DFT results

Mg/Hf co-substituted wurtzite AlN with cation-site fractions of 16.7% Mg and 16.7% Hf, (0001) film, +3% biaxial strain, one Al32Mg8Hf8N48 SQS
functional: LDA
remark: the same calculation in r2SCAN+rVV10 missed its lab check
high-frequency dielectric constant perpendicular to the c axis: 5.20
εzz^∞ (z ∥ c): 5.58

borophosphosilicate glass with three B and two P to 14 Si (modelled as Si28B6P4O75), reaction Si-O + H2 → Si-H + H-O of one molecule with one Si-O bond, at one 1.62 Å bond picked for a low product, with the attacked Si bonded to 4 O, and the leaving O to 1 B and 1 Si at an angle of 121° to the bond
functional: PBE0-D3(BJ) on r2SCAN+rVV10 geometries
remark: the glass is a bond-switching model
calculated Γ-point band gap of the cell before the molecule is introduced: 7.81 eV
calculated HOMO–LUMO gap of the reactant-complex cell at Γ: 7.50 eV
calculated supercell bandgap at the Γ point in the transition state: 7.56 eV
calculated zone-center band gap of the reacted supercell: 7.58 eV